Sc6AlGaN8 [No. 5] was studied in GGA-PBEsol, where its E_form equals -1.70 eV per atom.
Tl14Mn2O9 [P3] was studied in PBE+U, where its a-axis lattice constant equals 9.287 Å and its lattice constant c equals 8.693 Å.
Within GGA-PBEsol, Hf2Zr3N4 [No. 164] (+3% biaxial strain in the (0001) plane, other dimensions held) is found to have a strain energy of 35.94 meV per atom and an average in-plane stress (tensile positive) of 14.08 GPa.
Within GFN1-xTB (tight binding), W3Se4 [No. 176] (remark: doubtful: it relaxed to a cell whose proportions differ from the given one's by over 8%) is found to have a volume of 21.5 Å3/atom.
Within WC, VNi2Si2 [No. 139] is found to have an average DOS within approximately ±0.2 eV of the Fermi level of 0.477 states/eV per atom, a spin polarization near the Fermi level of -27.81 % and a max. atomic spin moment ms of 0.924 Bohr magnetons.
LiLa2FeO6 [No. 148] (-3% biaxial strain in the (11-20) plane, other dimensions held) was studied in r2SCAN meta-GGA (remark: not the ground state), where its net magnetic moment μ equals 0.30 Bohr magnetons per atom.
ScTi2As [No. 63] was studied in r2SCAN meta-GGA, where its density equals 4.940 g/cm3, its average nearest-neighbour interatomic distance equals 2.647 Å, its a-axis lattice constant equals 3.595 Å, its b-axis length equals 10.08 Å, its lattice constant c equals 8.002 Å and its mean distance between the titanium site and the 10 closest atoms equals 2.912 Å.
IrAgCu2 [P2/m] was studied in DFT-LDA, where its calculated electronic band gap equals 0.00 eV.
CsSnI2Br perovskite [P4/mmm] was studied in r2SCAN meta-GGA, where its conduction-band effective mass equals 0.09 m₀.
A sheet of ordered SnSe0.75Te0.25 (+0.75% biaxial strain in its plane) was studied in DFT-LDA, where its harmonic average of the effective mass of holes over crystal directions equals 0.203 m₀.
ordered CdSe0.2Te0.8 [No. 119] was studied in GGA-PBEsol, where its GH equals 14.28 GPa, its modulus of elasticity (Hill average) equals 38.58 GPa, its c11 equals 66.78 GPa, its c12 equals 26.02 GPa and its c13 equals 37.40 GPa.
Within r2SCAN+D3(BJ), C4H5F2NO2 [No. 14] is found to have a conduction-band effective mass of 2.71 m₀.
Within PBE0@PBE, WMoSSe3 [No. 6] (+1.6% uniaxial strain along [010], other dimensions held) is found to have a calculated electronic band gap of 1.99 eV.
AgAuNiBi [No. 156] was studied in HISS+SOC, where its calculated electronic band gap equals 0.00 eV.
Within GGA-PBEsol, BaMgCu2P2 [No. 164] (+3% biaxial strain in the (10-10) plane, other dimensions held) is found to have an average DOS within approximately ±0.2 eV of the Fermi level of 0.121 states/eV per atom, a strain energy of 17.12 meV per atom and an average in-plane stress (tensile positive) of 4.748 GPa.
β-gallium(III) selenide [No. 9] (-1% uniaxial strain along [001]) was studied in HSE06 hybrid DFT, where its calculated electronic band gap equals 2.12 eV. Measurements on unstrained Ga2Se3 (β, Cc) find a band gap of 1.98 eV (300 K, indirect, optical absorption).